First-principles data

| crystal | symmetry | case | method | remark | ionization potential [eV] |
|---|---|---|---|---|---|
| nickel pyrophosphate(110) surface | C2/m, #12 | 14.9 Å film | vdW-DF-cx | not the ground state | 6.3 |
| AlB$_3$P$_2$As$_2$(11$\bar{2}$0) surface | P3m1, #156 | 6.7 Å film | PBEsol | - | 5.1 |
| ordered Cd$_{0.75}$Hg$_{0.25}$Te(11$\bar{2}$0) surface | P3m1, #156 | 6.9 Å film | r2SCAN | - | 5.6 |
| titanium orthosilicate(100) surface | P$\bar{4}$2$_1$m, #113 | 10.9 Å film | r2SCAN | - | 8.0 |
| SrLa2S2F4 | I4/mmm | (100) surface, 8.0 Å film | r2SCAN+SOC | - | 5.1 |
| ZnHg$_2$SeTe$_2$(010) surface | Cm, #8 | 6.6 Å film | MS1 | - | 5.2 |
| LaOH(11$\bar{2}$0) surface | R$\bar{3}$m, #166 | 8.0 Å film | r2SCAN+D4+SOC | - | 4.3 |
| ordered Ga$_{0.25}$Al$_{0.75}$P$_{0.5}$Sb$_{0.5}$(010) surface | Cm, #8 | 8.2 Å film | HSE06 | - | 5.6 |
| ordered Cs$_{0.6}$Rb$_{0.4}$I(100) surface | C2/m, #12 | 22.9 Å film | PBEsol | - | 4.8 |
| MnIn$_2$TeO$_8$(100) surface | Cmmm, #65 | 9.9 Å film | HSE06 | doubtful: the k-points may have missed a band edge, or a crossing of bands | 7.0 |
| Rb4SSe | P4/mmm | (101) surface, 18.0 Å film | MS0 | - | 3.0 |
| Sr2MgBi2 | Cmc21 | (100) surface, 9.7 Å film | LDA | - | 3.9 |
| Ga2SeS | Pm | sheet, 2 layers | HSE12s | - | 6.2 |
| ordered In$_{0.4}$Al$_{0.6}$Sb(100) surface | I$\bar{4}$m2, #119 | 4.5 Å film | HISS | - | 5.5 |
| 12H-CdI2 | P-3m1 | sheet, 2 layers | r2SCAN+D3(BJ) | - | 6.6 |
| ordered Cd$_{0.25}$Hg$_{0.75}$Te(11$\bar{2}$0) surface | R3m, #160 | 4.6 Å film | r2SCAN+D3(BJ)-ATM | - | 5.3 |
| IrKS$_2$(11$\bar{2}$0) surface | R3m, #160 | 16.6 Å film | HISS+SOC | - | 4.1 |
| TaS$_2$H | R3m, #160 | 2D sheet, 2 layers | SCAN | - | 6.6 |
| SnZrSe$_4$ | Pmn2$_1$, #31 | 2D sheet, 1 layer | HSE06+D3(BJ) | - | 6.4 |
| indium sulfide | Cmc2$_1$, #36 | 2D sheet, 2 layers | r2SCAN-L | - | 6.7 |
| InSc$_2$N$_3$(010) surface | Pmmn, #59 | 9.1 Å film | r2SCAN | - | 4.0 |
| Pb$_3$S$_2$Te(010) surface | C2/c, #15 | 19.5 Å film | HSE06 | - | 4.9 |
| Zn3SeTe2 | P63mc | (10-10) surface, 10.9 Å film | HSE06 | - | 5.7 |
| B$_2$NP(100) surface | P$\bar{4}$m2, #115 | 10.1 Å film | HSE06 | - | 5.4 |
| GaZnAgSe$_3$(010) surface | Cm, #8 | 6.0 Å film | r2SCAN | - | 5.8 |
| ScSbSe2Te | - | sheet | r2SCAN+rVV10 | doubtful | 5.0 |
| SrTe2 | I4/mcm | (100) surface, 6.9 Å film | N12-SX | - | 5.5 |
| YBaNO(100) surface | Pca2$_1$, #29 | 10.7 Å film | r2SCAN | - | 2.7 |
| ordered Sn$_{0.6}$Ge$_{0.4}$S$_{0.4}$Se$_{1.6}$ | Cm, #8 | 2D sheet, 1 layer | TASK | doubtful | 6.2 |
| Co2V2O7 | C2/m | (010) surface, 12.7 Å film | r2SCAN+rVV10 | - | 5.8 |
| KClF$_2$(11$\bar{2}$0) surface | R$\bar{3}$m, #166 | 8.6 Å film | SCAN+rVV10 | - | 6.7 |
| Cs$_2$GeCl$_5$Br(100) surface | I4mm, #107 | 3.7 Å film | r2SCAN | - | 6.8 |